Simulation summary

formula  symmetry  method  result
monoclinic BiLuO4  C2/c  DFT (PBEsol)  lowest optical phonon at the zone centre (negative if imaginary) 85.83 cm⁻¹
Cs2Na2MgZnO4  C2  r²SCAN+D3(BJ)-ATM  volume 16.4 Å³/atom